Calculated properties

| compound | symmetry | system | theory | result |
|---|---|---|---|---|
| SrO₂ | I4/mmm | (0 0 1) surface | r²SCAN | semilocal electron affinity 1.56 eV; semilocal ionisation energy 5.04 eV |
| B₂AsP | Pca2₁ | - | r2SCAN+rVV10 | net moment 0.00 μB per atom |
| Na22Sb7S31 | P1 | - | r²SCAN | energy of formation -0.89 eV per atom |
| Au₃CuTa₅ | I4mm | - | r²SCAN | net moment 0.00 μB per atom |